Calculations on the (11-20) surface of ErTlSe2 (space group R-3m) (4.1 Å film) with DFT-r2SCAN yield an E_vac − E_VBM of 5.69 eV.
Calculations on HfW2TiO8 (space group Cmm2) with rSCAN (remark: doubtful: it includes the strain energy of another functional's geometry) yield an E_f of -2.74 eV per atom.
Calculations on Cl substituting for F in RbF2 (space group I4/mmm) (1 in 16) with SevenNet-0 (machine-learned potential) yield a substitution energy of 0.16 eV.
Calculations on the (001) surface of Sc8Ta (space group I4/mmm) (4.5 Å film) with SOGGA yield a work function of 3.07 eV.
With HSE03, we obtain for the Au4 Pt1 Sc5 (101) surface (space group P4/mmm) (13.2 Å thick) a computed E_gap of 0.00 eV.
Calculations on Ge1 Mo2 Si1 Zr2 (space group P2₁/m) with r²SCAN+SOC (remark: doubtful: it includes the strain energy of another functional's geometry) yield a ΔE_mix vs. Pnma ZrMoSi and Pnma ZrMoGe of -1.057 meV atom⁻¹.
With DFT-HSE06, we obtain for a neutral C vacancy in V3C2Si (space group P63/mmc) (48-atom cell, from the pure elements) (remark: doubtful: it includes the strain energy of another functional's geometry) an E_f of 0.65 eV.
With HISS, we obtain for a neutral Mo vacancy (site 4 of 5) in NbWMo14 (space group P4/mmm) (32-atom cell) a density of states within about 0.4 eV of the Fermi energy of 0.440 states/eV per atom.
With DFT (LDA), we obtain for a thin (001)-oriented layer of Ag1 Ru5 Y6 (roughly 7 Å in thickness, a {110} face of the cubic parent, outermost ruthenium substituted with osmium) a work function of 3.60 eV.
Calculations on a neutral Mo vacancy (site 2 of 2) in Mo2VSnS8 (space group P3m1) (36-atom cell, from the pure elements) with rVV10 yield an E_f of 5.13 eV.
With PET-MAD-S 1.6 (machine-learned potential), we obtain for P on the Sb site (site 1 of 2) in Fr1 Rb1 Sb3 (space group Fmmm) (1-in-18 replacement) a substitution energy of 0.13 eV.
Calculations on Mo substituting for Mn in MgMnPt2 (space group P4/mmm) (1 in 8) with PET-OMat-S (machine-learned potential) (remark: not the ground state) yield a substitution energy of 1.62 eV.
Calculations on a (11-20) slab of vanadium(III) sulfide (V₂S₃) (space group R-3c) (5.6 Å thick) with DFT-HSE06 yield a computed E_gap of 0.00 eV.
Calculations on Co on the Ni site (site 2 of 2) in Ni3 Si8 Ti1 (space group R-3m) (1-in-12 replacement) with optB88-vdW (remark: doubtful: it includes the strain energy of another functional's geometry) yield a substitution energy of -0.67 eV.
Calculations on a neutral Ni-on-B antisite defect in B2 Ca1 La1 Ni6 Pt2 (space group P6/mmm) (36-site supercell, all Δμ = 0 relative to the elemental phases) with DFT-PBEsol yield an E_f of 3.16 eV.
With r²SCAN+D3(BJ), we obtain for a neutral Se monovacancy (3-fold site) in Sb10 Se3 (space group R-3m) (52-atom host supercell, Sb-rich regime) an E_f of 1.51 eV.